{"formula": "the gas-phase dissociative ionization e⁻ + Rh(allyl)(CO)2 → Rh(allyl)(CO) + CO⁺ + 2 e⁻", "xc": "CCSD(T)//ωB97X-D3(BJ)", "remark": "not checked against measurements", "reaction threshold energy from thermochemistry at 0 K [eV]": 15.90}
{"formula": "amorphous Si₃N₄ surface with 4.3 F/nm² and 4.3 NH/nm²", "case": "etch step (*N)2(*NH)SiF + HF(g) → (*N)(*NH)SiF2 + *NH (HF breaking the Si-N back bond (to *N)), Si center, neighbors before reaction F (1.59 Å), N (1.69 Å), N (1.80 Å) and N (1.84 Å), scission of the 1.80 Å bond, 1.16 nm² cell", "xc": "r2SCAN+rVV10", "remark": "not checked against measurements; a ligand bridges two atoms, which the equation doesn't show; its edge-sharing tetrahedra may be unusually reactive; one patch of a glass that a learned potential made; one site of one small amorphous model; the surface is metastable, as it has a lower form", "E(product) − E(separated reactants) [eV]": -0.38}
{"formula": "protolytic elimination of HCl from Ti(CH₃)Cl₃ + CH₃OH to form Ti(CH₃O)(CH₃)Cl₂ in the gas phase", "xc": "PW6B95-D3(BJ)//ωB97X-D3(BJ)", "remark": "the same calculation in ωB97M-V missed its lab check on activation energies", "enthalpy barrier at 298 K with respect to the free reactants on the singlet potential energy surface [kJ mol⁻¹]": 18.4}
{"formula": "CdSe:Al (wurtzite, P6₃mc) with Al replacing 2.78% of the Cd atoms (4.9×10²⁰ cm⁻³)", "case": "non-SOC calculation, ordered array of charge-neutral dopants, undoped r2SCAN+rVV10 cell parameters", "xc": "TASK on r2SCAN geometries", "remark": "the same calculation in HSE06 missed its lab check", "theoretical shift in band-gap energy when the undoped host is given as many electrons, balanced by a uniform positive background charge [eV]": -0.040, "increase in the optical gap ΔE_g,opt (undoped host, equal electron density in jellium) [eV]": 1.070, "optical effective mass m*_opt of the dopant-free host with as many extra electrons and a uniform neutralizing background [m_0]": 0.339, "unscreened plasma energy ħω_p of the undoped host at the same electron density in jellium [eV]": 1.41}
{"formula": "amorphous phase of InGaZnO₄ (270 K/ps quench)", "case": "O atom (bonded to 1 In and 3 Zn; 2.68 Å from the defect) at an O vacancy with one H 2.7 Å away (charge -1; as H on metal; the missing O was bonded to 1 In, 1 Ga and 1 Zn; the metals nearest to the vacant site are In at 1.3 Å, Ga at 1.6 Å, Zn at 2.7 Å, In at 3.1 Å and Ga at 3.4 Å)", "xc": "HSE06 on r2SCAN geometries", "remark": "such values missed their lab check; a learned potential made the glass; metals trap two of the electrons, and in HSE06 such forms are almost never as stable as charge +1", "C_Q (e²qQ/h) of ¹⁷O [MHz]": -1.82}
{"formula": "an O vacancy with added S near the interface of amorphous Al2O3 on amorphous InGaZn4O7", "case": "0.2 Å into the amorphous Al2O3 from interface 1", "xc": "HSE", "remark": "one site in one model; a nearby site is lower; a lower state of another sort isn't counted; a lower structure may be missing; the passivant doesn't stay bonded at the defect; includes a wider rearrangement of the stack; not checked against measurements", "passivation reaction energy with bulk orthorhombic S₈ as atom reservoir (exothermic if negative), Fermi level at midgap of amorphous InGaZn₄O₇ [eV]": -0.22, "ΔE for passivation by H₂S with H₂ released, negative if exothermic, E_F at mid-gap of a-InGaZn₄O₇ [eV]": 0.21}
{"formula": "bare Co(0001)", "case": "surface Co atom (bonded to 9 Co, and to 2 C of the adsorbate; 0.1 Å above the adsorbate-free surface's top heavy atom) beside intact adsorbed CoCp2, coverage 1.19 per nm²", "xc": "PBEsol ΔSCF on r2SCAN+rVV10 geometries", "remark": "its lab check passed, but had no case like this; partly dissociated, with a bond stretched by over 18%; at best metastable, as a reacted form is lower; about the mean of a spin-split line", "Co 2p3/2 relative binding energy (substrate line set to zero) [eV]": -0.20}
{"formula": "alpha-quartz silicon(IV) oxide", "case": "Na in an interstitial position next to S at the O position, 0 charge state, S = 1/2, symmetry close to C1", "xc": "DD-PBE0 on HSE06 geometries", "summed spin population Σρ(Na) [electrons]": 0.00, "summed spin population Σρ(O) [electrons]": 0.33, "summed spin population Σρ(S) [electrons]": 0.03, "summed spin population Σρ(Si) [electrons]": 0.64}
{"formula": "Re3 cluster adsorbed on clean NiAl(110)", "case": "most stable flat-lying geometry", "xc": "r2SCAN+rVV10", "shortest Re-Re bond length in the cluster [Å]": 2.34, "min. distance to a surface nickel atom [Å]": 2.38, "overall charge state of the cluster from Bader charge analysis [e]": -1.37, "net spin magnetisation of the cluster by Hirshfeld partitioning [μB]": 2.7, "E_adh, frozen free-cluster reference (positive = bound) [eV]": 9.54}
{"formula": "the gas-phase protolysis CuI + CH3CH(CH3)OH → Cu(CH3CH(CH3)O) + HI", "xc": "collision-limit rate theory on r2SCAN-D4//ωB97X-D3(BJ)", "remark": "the same calculation in ωB97M-V missed its lab check on rates; no saddle was found, and the real rate may be far lower; the pair may be trapped as a complex", "log10 k_∞ at 100 °C (upper limit, k_∞ in cm³ molecule⁻¹ s⁻¹)": -30.6, "log10 k_∞ at 200 °C (upper limit, k_∞ in cm³ molecule⁻¹ s⁻¹)": -26.3, "log10 k_∞ at 300 °C (upper limit, k_∞ in cm³ molecule⁻¹ s⁻¹)": -23.5, "log10 k_∞ at 400 °C (upper limit, k_∞ in cm³ molecule⁻¹ s⁻¹)": -21.5}
{"formula": "monolayer Si₂STe in the SnS structure, Si and S on top, Si and Te at the bottom", "case": "high-symmetry nonpolar form, at the FE lattice parameters", "xc": "r²SCAN", "remark": "not checked against measurements; the gap closes away from the polar form, so it's sensitive to the k-mesh", "energy referenced to the polar state [meV per 4-atom cell]": 1025.09}
{"formula": "4H-carborundum", "case": "Ti at the Si position next to F at the C position, 4H polytype, charge 0, spin 1/2, on the hexagonal site of Si and the quasi-cubic site of C, about Cs symmetry, nucleus: Si with 4 C at 1.86 to 1.91 Å, 3.09 Å from the atom with the most spin, mean of 2 alike", "xc": "HSE", "Voronoi spin population of the atom [electrons]": 0.012, "s-orbital spin population in the atom's PAW sphere [electrons]": 0.001, "d-projected spin magnetization within the atom's PAW sphere [electrons]": 0.002}
{"formula": "C", "sg": "Fd-3m", "case": "S on C's site next to S on C's site, charge -1, Cs symmetry, atom: the defect's S, with 6 C and 1 S as neighbours", "xc": "RPBE at r2SCAN's lattice", "Einstein wavenumber ν̃_E in the stiffest direction with the remaining atoms held fixed [cm-1]": 773}
{"formula": "Co substituting for Cu at the Σ5 (310)[001] symmetric tilt grain boundary in θ-CuAl2", "case": "areal solute density 1.1 atoms/nm²", "xc": "r2SCAN + Landauer transport", "remark": "this method missed its lab check on pure metals' clean boundaries; may include another fault beside the boundary; may not be converged", "change in specific resistance relative to the clean grain boundary [fΩ m²]": 0.046, "Sharvin-corrected specific resistance [fΩ m²]": 0.548, "mean electron reflection probability [%]": 33.7, "conductance per area from the Landauer formula [×10¹⁵ S/m²]": 0.6143}
{"formula": "molybdenum monocarbide", "sg": "#187", "case": "Rh at the C position", "xc": "r²SCAN", "remark": "not checked against measurements", "dissolution energy of Rh with bulk Rh and diamond as reference states [eV]": 6.38}
{"formula": "vitreous GeS₂", "case": "reaction Ge-S + HBr → Ge-Br + H-S of one molecule with one Ge-S bond, one representative site, d(Ge–S) = 2.22 Å, ∠Ge–S–Ge = 106°, attacked Ge bound to 4 S, leaving S to 2 Ge", "xc": "transition-state theory on r2SCAN+rVV10", "remark": "not checked against measurements; a learned potential made the glass; the highest of 2 saddles; no tunnelling or back reaction", "log10 of the pre-exponential factor in s⁻¹ at 25 °C, including the zero-point contribution": 12.7, "log10 of the rate constant in s⁻¹ from the pre-reaction complex at 400 °C": 5.5, "log10 of the number of reactions per bond per second at 400 °C when equilibrated with the gas at 1 bar": 0.5, "log10 of the pre-exponential factor in s⁻¹ at 400 °C, including the zero-point contribution": 12.9, "log10 of the rate constant in s⁻¹ from the pre-reaction complex at 900 °C": 8.7, "log10 of the number of reactions per bond per second at 900 °C when equilibrated with the gas at 1 bar": 2.9}
{"formula": "elementary step SiH₃N(CH₃)₂* → SiH₂N(CH₃)₂* + H* on the Ni/Si-terminated NiSi(111) surface precovered by 1.9 acac nm⁻²", "case": "1.54 nm² cell, acac: acetylacetonate", "xc": "harmonic transition-state theory on RPBE//rev-vdW-DF2", "remark": "the saddle has no imaginary mode on a rigid slab; may be too fast, as any rise to the separated fragments isn't counted", "log10(reaction probability per collision from the gas) at 300 °C, site blocking by the layer ignored": -13.2}
{"formula": "indium monophosphide", "case": "As at the In position, charge +1, spin 1/2, about Td symmetry, nucleus: In with 4 P at 2.55 to 2.56 Å, 6.47 Å from the atom with the most spin, mean of 12 alike", "xc": "HSE", "remark": "the isotropic part lacks core polarization", "principal ¹¹⁵In hyperfine coupling constant of smallest magnitude [MHz]": -2.36, "indium-115 hyperfine tensor eigenvalue with the second-largest absolute value [MHz]": -2.38, "largest-magnitude principal component of the indium-115 hyperfine interaction [MHz]": -2.85}
{"formula": "hafnium zirconate", "sg": "#7", "case": "F at the O position next to C at the O position, polar orthorhombic phase, Hf and Zr in alternate (001) planes, charge -2, spin 1/2, on the O site with 1 Hf and 2 Zr at a mean 2.11 Å and the O site with 2 Hf and 2 Zr at a mean 2.19 Å, about C1 symmetry, nucleus: Hf with 7 O at 2.03 to 2.26 Å, 3.38 Å from the atom with the most spin", "xc": "PBEsol on HSE06 geometries", "remark": "hardly checked against measurements for such a metal; the isotropic part lacks core polarization", "¹⁷⁷Hf isotropic hyperfine parameter a_iso [MHz]": 30.2, "¹⁷⁷Hf anisotropic hyperfine parameter b (A∥ = a + 2b) [MHz]": -1.00}
{"formula": "molybdenum monophosphide(11-20) slab", "sg": "#187", "case": "WC-type structure, 16.2 Å slab, cut between atomic planes 1.62 Å apart, with Mo and P outermost on both sides, reconstructed in a cell of 3.18 × 11.21 Å, on one of the slab's two faces, for the P atom 0.44 Å below the outermost atom", "xc": "r²SCAN", "remark": "r2SCAN probably overstates the clean faces' magnetism; may depend on the slab's thickness", "Bader charge [e]": -0.68, "d_min(P–Mo), lower of 2 distinct values [Å]": 2.428, "nearest-neighbor P–Mo distance (larger of 2 distinct values) [Å]": 2.429}
{"formula": "gaseous TaO(OH)(OtBu)2", "case": "name: bis(tert-butoxo)(hydroxo)oxotantalum", "xc": "ωB97M-V//ωB97X-D3(BJ)", "remark": "the ion is at best metastable", "C 2p character of the added electron's orbital in the dissociated anion [%]": 70, "H 1s character of the added electron's orbital in the dissociated anion [%]": 26, "square root of the mean-square radius of the fragmented anion's excess-electron orbital [Å]": 1.6}
{"formula": "free-standing (100) slab of polar orthorhombic (Pca21) Hf₀.₅Zr₀.₅O₂ with 6 cation layers", "case": "polar c axis, alternate Hf and Zr layers, 1 × 2 in-plane cell, bare surfaces, 2 In-for-Hf substitution and 1 O vacancy per 51 Å² cell, dopants in the outermost cation plane at the face that had the lower vacuum level before doping", "xc": "r2SCAN+rVV10", "remark": "not checked against measurements; the doped film is only metastable", "layer-resolved mean bond-vector change on doping, cation layer 1 from the higher-E_vac face of the pristine film [Å]": 0.00, "layer-resolved mean bond-vector change on doping, cation layer 2 from the higher-E_vac face of the pristine film [Å]": 0.01, "layer-resolved mean bond-vector change on doping, cation layer 3 from the higher-E_vac face of the pristine film [Å]": 0.01, "layer-resolved mean bond-vector change on doping, cation layer 4 from the higher-E_vac face of the pristine film [Å]": 0.03, "layer-resolved mean bond-vector change on doping, cation layer 5 from the higher-E_vac face of the pristine film [Å]": 0.14, "layer-resolved mean bond-vector change on doping, cation layer 6 from the higher-E_vac face of the pristine film [Å]": 0.50}
{"formula": "amorphous InZnO_x (In/Zn = 1/2)", "case": "O atom (neighbours Zn at 1.96 Å (which has 4 O), Zn at 1.99 Å (4 O), In at 2.17 Å (6 O), Zn at 2.21 Å (5 O)), undefected host, quenched structure no. 1, broadening width 1 eV, energies corrected to reproduce the experimental peak in ZnO", "xc": "r2SCAN with half a core hole", "remark": "such values missed their lab check; a learned potential made the glass", "oxygen K-edge XAS onset (0.25 Mb cross-section threshold) [eV]": 531.30, "intensity-weighted mean energy of the O K-edge absorption (528–548 eV) [eV]": 538.53, "photon energy of the 1st of 3 absorption maxima at the oxygen K edge [eV]": 535.4, "O K-edge NEXAFS peak energy (2nd peak out of 3) [eV]": 537.4, "energy position of peak 3 of 3 in the O K-edge absorption spectrum [eV]": 541.6}
{"formula": "La-doped m-HfO₂ (P21/c), 6.25 cat% La, with 1.56% compensating O vacancies", "case": "+2% biaxial strain relative to the polar phase's (001) plane, lowest-energy orientation for this phase, one Hf₃₀La₂O₆₃ SQS cell", "xc": "HSE06 on r2SCAN+rVV10 geometries", "remark": "not checked against measurements", "energy relative to the polar o-phase (Pca2_1) film [meV per formula unit]": -59.9}